near-interface Si_C defect in SiO2/4H-SiC(1-100), interface 1, 0.7 Å deep in SiC (4H polytype), site with Si coordination number 4; DFT-HSE06 (remark: one site in one model; one charge is only metastable; includes a wider rearrangement of the stack; this method missed its lab check); +4/+3 CTL referenced to the 4H-SiC VBM -0.38 eV; (+4/+3) level below EC of 4H-SiC 3.51 eV; (+4/+3) charge transition level above the VBM of amorphous SiO2 1.77 eV; EC − Et (+4/+3, a-SiO2) 5.70 eV; +3/+2 CTL referenced to the 4H-SiC VBM -0.27 eV; (+3/+2) level below EC of 4H-SiC 3.40 eV